First-principles data

Compound & Symmetry & Method & Result \\
\hline
Ga2In2Se3Te & Cm & r2SCAN+D3(BJ) & hole effective mass (harmonic mean over directions) 0.249 m₀ \\
Mg2YNbO6 & R3 & DFT (r2SCAN) & formation energy from the elements -3.19 eV atom⁻¹ \\